Calculated properties

Within SOGGA, a Sc substitutional on W in tetragonal WCaO4 [#88] (1 out of 8) (remark: doubtful: it includes the strain energy of another functional's geometry) is found to have a substitutional energy of 4.91 eV.

A Fe substitutional on Co (site 2 of 2) in orthorhombic Al6Ni3Co2Rh [#38] (1 out of 4) was studied in SevenNet-0 (machine-learned potential), where its substitutional energy equals 0.32 eV.

An In substitutional on Si in hexagonal Rh6SrGe3Si [#187] (1 out of 6) was studied in PBEsol, where its substitutional energy equals 3.03 eV.

A Hg substitutional on Ga (4-fold site) in tetragonal Al4Ga3ZnSr2 [#115] (1 out of 12) was studied in r²SCAN, where its substitutional energy equals 0.30 eV.